We ran r²SCAN+U on NdCuO3 [R-3c, rhombohedral] (remark: 4f moments left out) and found that its largest atom-resolved magnetic moment is 0.81 μ_B, its magnetisation μ_0M is 0.00 T and its E(lowest non-FM order) − E(FM) is -202 meV per magnetic atom.

We ran r2SCAN meta-GGA on Cr2NiIr3 [P-62m, hexagonal] and found that its largest atom-resolved magnetic moment is 2.60 μ_B, its magnetisation μ_0M is 0.00 T, its modulus of the electron spin polarization P(E_F) is 0.00 % and its E(lowest non-FM order) − E(FM) is -298 meV per magnetic atom.

When Ba5C2F2 [R-3m, rhombohedral] is calculated with r2SCAN meta-GGA, the largest atom-resolved magnetic moment is 0.04 μ_B, the magnetisation μ_0M is 0.00 T and the modulus of the electron spin polarization P(E_F) is 0.00 %.

When MnWO4 [Cm] is calculated with BEEF-vdW, the largest atom-resolved magnetic moment is 3.95 μ_B, the magnetisation μ_0M is 0.00 T and the E(lowest non-FM order) − E(FM) is -34 meV per magnetic atom. As measured, MnWO4 (P2/c) has an ordered moment of 4.42 μB (for Mn).

When CeFeAl3Si [P21/m, monoclinic] is calculated with r2SCAN meta-GGA, the largest atom-resolved magnetic moment is 1.67 μ_B, the magnetisation μ_0M is 0.00 T, the modulus of the electron spin polarization P(E_F) is 0.00 % and the E(lowest non-FM order) − E(FM) is -45 meV per magnetic atom.

When LiZn2CoMn2O8 [Cmc21] is calculated with r²SCAN+U, the largest atom-resolved magnetic moment is 2.63 μ_B, the magnetisation μ_0M is 0.00 T and the E(lowest non-FM order) − E(FM) is -1 meV per magnetic atom.

When Zn3AlCrN4 [P1, triclinic] is calculated with r2SCAN meta-GGA (remark: the magnetic order is undecided), the largest atom-resolved magnetic moment is 1.69 μ_B, the magnetisation μ_0M is 0.12 T and the modulus of the electron spin polarization P(E_F) is 49 %.

When Cu2MgO4 [Fd-3m, cubic] is calculated with r²SCAN+U, the largest atom-resolved magnetic moment is 1.02 μ_B, the magnetisation μ_0M is 0.65 T and the E(lowest non-FM order) − E(FM) is 13 meV per magnetic atom.

When FeTe2 [Pa-3, cubic] is calculated with r2SCAN meta-GGA (remark: the magnetic order is undecided), the largest atom-resolved magnetic moment is 3.20 μ_B, the magnetisation μ_0M is 0.00 T and the modulus of the electron spin polarization P(E_F) is 0.00 %.

We ran r²SCAN+rVV10 on NbCrP3 [P21/m, monoclinic] and found that its largest atom-resolved magnetic moment is 2.50 μ_B, its magnetisation μ_0M is 0.00 T, its modulus of the electron spin polarization P(E_F) is 0.00 % and its E(lowest non-FM order) − E(FM) is -145 meV per magnetic atom.

When K4Sr4PtTi3Ru4O24 [P-43m, cubic] is calculated with r2SCAN meta-GGA, the largest atom-resolved magnetic moment is 1.40 μ_B, the magnetisation μ_0M is 0.15 T and the E(lowest non-FM order) − E(FM) is -102 meV per magnetic atom.

When CaFe4Al6Si2 [Immm, orthorhombic] is calculated with r2SCAN meta-GGA, the largest atom-resolved magnetic moment is 1.94 μ_B, the magnetisation μ_0M is 0.00 T, the modulus of the electron spin polarization P(E_F) is 0.00 % and the E(lowest non-FM order) − E(FM) is -14 meV per magnetic atom.

When Mn2CoSi3 [P3, trigonal] is calculated with r2SCAN meta-GGA (remark: the magnetic order is undecided), the largest atom-resolved magnetic moment is 2.31 μ_B, the magnetisation μ_0M is 0.69 T, the modulus of the electron spin polarization P(E_F) is 61 % and the E(lowest non-FM order) − E(FM) is 0.0 meV per magnetic atom.

We ran r²SCAN+U+rVV10 on BiNi2AlO6 [Pca21] and found that its largest atom-resolved magnetic moment is 1.28 μ_B, its magnetisation μ_0M is 0.23 T and its E(lowest non-FM order) − E(FM) is 2.8 meV per magnetic atom.

We ran r²SCAN+U on K4Fe3GaO8 [Cc, monoclinic] and found that its largest atom-resolved magnetic moment is 3.71 μ_B, its magnetisation μ_0M is 0.00 T and its E(lowest non-FM order) − E(FM) is -149 meV per magnetic atom.

When Zr3FeB4 [Pmmm, orthorhombic] is calculated with r2SCAN meta-GGA (remark: the magnetic order is undecided), the largest atom-resolved magnetic moment is 1.96 μ_B, the magnetisation μ_0M is 0.12 T, the modulus of the electron spin polarization P(E_F) is 15 % and the E(lowest non-FM order) − E(FM) is 1 meV per magnetic atom.

We ran r2SCAN meta-GGA on YVCo3 [Pmmn, orthorhombic] (remark: the magnetic order is undecided) and found that its largest atom-resolved magnetic moment is 1.81 μ_B, its magnetisation μ_0M is 0.63 T and its modulus of the electron spin polarization P(E_F) is 14 %.

When V2MoS6 [P3m1] is calculated with r²SCAN+rVV10 (remark: the magnetic order is undecided), the largest atom-resolved magnetic moment is 0.94 μ_B, the magnetisation μ_0M is 0.13 T, the modulus of the electron spin polarization P(E_F) is 1 % and the E(lowest non-FM order) − E(FM) is 0.0 meV per magnetic atom.

We ran r2SCAN meta-GGA on Ca2Fe3RuGe4 [P1, triclinic] (remark: the magnetic order is undecided) and found that its largest atom-resolved magnetic moment is 2.69 μ_B, its magnetisation μ_0M is 0.00 T, its modulus of the electron spin polarization P(E_F) is 0.00 % and its E(lowest non-FM order) − E(FM) is -2 meV per magnetic atom.

When HfCrSn2 [I4/mmm, tetragonal] is calculated with r2SCAN meta-GGA, the largest atom-resolved magnetic moment is 3.49 μ_B, the magnetisation μ_0M is 0.00 T, the modulus of the electron spin polarization P(E_F) is 0.00 % and the E(lowest non-FM order) − E(FM) is -300 meV per magnetic atom.

When CaFe15As32 [C2/m] is calculated with r2SCAN meta-GGA (remark: the magnetic order is undecided), the largest atom-resolved magnetic moment is 1.79 μ_B, the magnetisation μ_0M is 0.11 T and the modulus of the electron spin polarization P(E_F) is 10 %.

We ran HSE06+D3 on La3MoS6 [Pnnm, orthorhombic] and found that its largest atom-resolved magnetic moment is 1.97 μ_B, its magnetisation μ_0M is 0.00 T and its E(lowest non-FM order) − E(FM) is -1 meV per magnetic atom.

We ran r²SCAN+U+rVV10 on V2MoO7 [Cc] and found that its largest atom-resolved magnetic moment is 0.89 μ_B, its magnetisation μ_0M is 0.22 T and its E(lowest non-FM order) − E(FM) is 2.2 meV per magnetic atom.

We ran r²SCAN+rVV10 on CrC [P63/mmc, hexagonal] and found that its largest atom-resolved magnetic moment is 1.25 μ_B, its magnetisation μ_0M is 0.00 T, its modulus of the electron spin polarization P(E_F) is 0.00 % and its E(lowest non-FM order) − E(FM) is -96.8 meV per magnetic atom.